With LDA, we obtain for the (001) surface of Ba2P [Fd-3m] (13.1 Å film) (remark: doubtful: it includes the strain energy of another functional's geometry) a surface energy of 0.35 J/m2.

With r²SCAN+D4, we obtain for the (110) Bi3NaO4Br2 surface [Amm2] (3.9 Å thick) (remark: doubtful: it includes the strain energy of another functional's geometry) a surface energy of 0.56 J/m2.

Calculations on a (001)-oriented surface of yttrium iron carbide Y2FeC2 [C2/m] (16.9 Å thick) with r2SCAN yield a surface energy of 1.94 J/m2.

With r²SCAN+D3(BJ), we obtain for the (010) surface of MgZn3S4 [Cm] (5.8 Å film) (remark: doubtful: it includes the strain energy of another functional's geometry) a surface energy of 0.69 J/m2.

Calculations on the (001) surface of Pb3S2Br2 [C2/m] (7.6 Å film) with LDA (remark: doubtful: it includes the strain energy of another functional's geometry) yield a surface energy of 0.10 J/m2.

Calculations on the (10-10) surface of Mg6La2Ge3 [P-62m] (21.3 Å film) with HSE06 (remark: doubtful: it includes the strain energy of another functional's geometry) yield a surface energy of 1.00 J/m2.

Calculations on the (100) FeCd4OSe4 surface [I-4] (9.1 Å thick) with r2SCAN yield a surface energy of 0.62 J/m2.

With HSE06, we obtain for the (11-20) NiAs-type scandium monotelluride surface (6.1 Å thick) (remark: doubtful: it includes the strain energy of another functional's geometry) a surface energy of 0.75 J/m2.

With PBEsol, we obtain for the (10-11) Mg2BaP2O8 surface [P-3] (8.0 Å thick) a surface energy of 0.41 J/m2.

Calculations on a (100)-oriented surface of Si2C (disilicon carbide) [I-4m2] (4.9 Å thick) with LDA (remark: doubtful: it includes the strain energy of another functional's geometry) yield a surface energy of 2.04 J/m2.

Calculations on the (100) MgCaSrAsSb surface [Cmc2_1] (6.7 Å thick) with PBEsol yield a surface energy of 0.89 J/m2.

Calculations on a (10-10)-oriented surface of titanium ruthenium phosphide TiRuP [P-62m] (16.1 Å thick) with r2SCAN yield a surface energy of 2.49 J/m2.

With MACE-MPA-0 (machine-learned potential), we obtain for a (110)-oriented surface of tin telluride SnTe3 [P4/mmm] (9.4 Å thick) a surface energy of 0.19 J/m2.

Calculations on the (0001) surface of Au2In3 [P63/mmc] (13.2 Å film) with PBEsol yield a surface energy of 0.71 J/m2.

With HSE06, we obtain for a (11-20)-oriented surface of calcium platinum arsenide CaPtAs [P-6m2] (4.2 Å thick) (remark: doubtful: it includes the strain energy of another functional's geometry) a surface energy of 0.94 J/m2.

With PBEsol, we obtain for a (11-20)-oriented surface of V4Cr2Mn3 intermetallic [P-3m1] (8.0 Å thick) a surface energy of 3.35 J/m2.